DFT results

When an unsupported (001) nanosheet comprising 6 cationic layers of m-HfO₂ (P21/c) (2×1 cell, bare, doped with 2 Al for Hf and 1 O vacancy per 53 Å² cell, dopants in the outermost cation layer) is calculated with r2SCAN+rVV10 (remark: this method missed its lab check), the Al segregation energy with respect to the middle of the slab (negative values favor segregation) is -1.285 eV per Al.